First-principles data

compound, space group, functional, static dielectric constant, experiment
orthorhombic Ca₂ZnAs₂, Cmc2₁, r2SCAN, 16.5, -
SrAg2F8, I422, r2SCAN, 4.9, -
HfZr2Se6, P-3m1, r2SCAN and r2SCAN+rVV10, 36.2, -
Na3RuH7, P42/mnm, r2SCAN, 9.1, -
orthorhombic Ba₂SnS₃F₂, Pnma, r2SCAN, 9.5, -
orthorhombic Bi₃NF₆, Pbcm, r2SCAN, 26.1, -
Ba3Sc2TeO9, P63mc, r2SCAN, 23.5, -
orthorhombic InOCl (indium oxychloride), Pmmn, r2SCAN and r2SCAN+rVV10, 7.2, -
orthorhombic CsPbCl3, Pnma, r2SCAN and r2SCAN+rVV10, 15.5, "CsPbCl3 (phase not stated): static permittivity 14.37 (300 K, 100 kHz to 1 MHz)"
monoclinic NiGa₂Cl₈, C2/c, r2SCAN+U+rVV10 and HSE06, 4.4, -
orthorhombic InCrSe₃, Pnma, r2SCAN+rVV10 and PBEsol+U, 11.7, -
tetragonal ScTaNbO₆, P4₂nm, r2SCAN and HSE06, 55.6, -
monoclinic KH₄C₂PO₆, P2₁, r2SCAN, 4.9, -
triclinic KNd(SO₄)₂, P1̄, r2SCAN, 8.4, -
tetragonal Mg₁₄CoMnO₁₆, P4/mmm, r2SCAN+U and HSE06, 10.5, -
Zr2N2Se, P63/mmc, r2SCAN, 22.9, -
trigonal BiMgIrO₆, P3̄1c, r2SCAN and PBEsol+U, 58.7, -
monoclinic AgFeSi₂O₆, C2/c, r2SCAN+U and HSE06, 9.7, -
tetragonal Cd₄BeTe₅, I4̄, r2SCAN and r2SCAN+rVV10, 10.4, -
tetragonal ZnSiSb₂, I4̄2d, r2SCAN and r2SCAN+rVV10, 14.9, -
ordoñezite (zinc antimonate), -, r2SCAN, 11.7, -
rhombohedral TlLuS₂, R3̄m, r2SCAN, 24.3, -
orthorhombic SrGa₂S₄ (strontium thiogallate), Cccm, r2SCAN, 8.8, "SrGa2S4 (orthorhombic, Fddd): static permittivity 14"
huntite-type erbium iron borate, R32, r2SCAN+U and HSE06, 14.2, -
orthorhombic BaYAgSeS₂, Cmcm, r2SCAN and r2SCAN+rVV10, 16.2, -
tetragonal Sr₂FeO₃Br, P4/nmm, r2SCAN+U+rVV10 and HSE06, 13.6, -
monoclinic Ba₂Ag₂HfSe₅, C2/m, r2SCAN and r2SCAN+rVV10, 33.5, -
Pb2CrO5, C2/m, r2SCAN, 25.1, -
monoclinic Nd₂O₂(O₂), C2/m, r2SCAN, 13.1, -
monoclinic LiLa₂NbO₆, P2₁/c, r2SCAN, 33.8, -
orthorhombic Sr₂LaNbN₄, Pmn2₁, r2SCAN, 14.3, -
tetragonal Sr₂Cr₂OSe₂F₂, I4/mmm, r2SCAN+U and HSE06, 13.5, -